First-principles data

| Formula | Space group | Theory | Result |
|---|---|---|---|
| AuCaSr | Pnma, orthorhombic | r2SCAN | computed band gap with spin-orbit coupling 0.00 eV |
| CoO3Rb3 | P63/m, hexagonal | r²SCAN+U | computed band gap 2.1 eV |
| PS5TlZr | P-1, triclinic | r²SCAN+rVV10 | shear modulus 9.8 GPa; Young's modulus 25.2 GPa; Poisson ratio 0.28; density 4.01 g/cm³; hydrostatic bulk modulus 17.2 GPa; universal anisotropy index 1.9 |
| Be13Mg | Fm-3c, cubic | r2SCAN | field gradient Vzz (Mg) 0.00 ×10²¹ V/m² |
| Ir3Si5 | P21/c | r2SCAN | electron effective mass 2.80 m_e |
| Y5MgCu4 | P4/mmm | r2SCAN | shear modulus 31.9 GPa; Young's modulus 81.8 GPa; Poisson ratio 0.28; density 5.40 g/cm³; hydrostatic bulk modulus 62.4 GPa; universal anisotropy index 0.17 |
| DyHg2 | P6/mmm, hexagonal | r2SCAN | unscreened plasma energy of free electrons 5.50 eV; least unscreened plasma energy over polarisations 4.69 eV; lowest plasmon 10.76 eV; plasmonic quality −ε1/ε2 at 633 nm 0.18; sunlight absorbed by an opaque piece 41 %; daylight through a 10 nm film 29 % |
| sanguite (potassium trichlorocuprate(II)) | P21/c, monoclinic | r²SCAN+U+rVV10 | field gradient Vzz (K) -1.23 ×10²¹ V/m²; field gradient's asymmetry (K) 0.69; quadrupole coupling size (K) 1.80 MHz; highest NQR line (K) 0.967 MHz; field gradient Vzz (Cu) -11.6 ×10²¹ V/m²; field gradient's asymmetry (Cu) 0.01 |
| CdF6Fr2K | Fm-3m, cubic | r2SCAN | magnetic moment 0.1 μB/atom |
| Fr2KCmF6 | I4/m, tetragonal | r²SCAN shifted to the HSE06 gap | onset of direct absorption at 1 per μm 7.72 eV; computed onset above band gap 2.07 eV; onset of direct absorption at 10 per μm 7.84 eV; direct absorption at 589 nm 0.00 per μm; efficiency of an ideal solar cell 0.5 μm thick by direct absorption 0.0 % |
| CaNi5Sn3 | Cmcm, orthorhombic | r2SCAN | volume 17 Å³/atom |
| BaIn2O4 | P21/m, monoclinic | r2SCAN | electron mass (along a) 0.31 m_e; electron mass (along b) 0.33 m_e; electron mass (normal to the ab plane) 0.41 m_e |